Computed values

compound & space group & case & method & remark & surface energy σ [J/m²] \\
\hline
ZnSnPSb (010) surface & Cc & 8.4 Å thick film & vdW-DF-C09 & doubtful: it includes the strain energy of another functional's geometry & 0.74 \\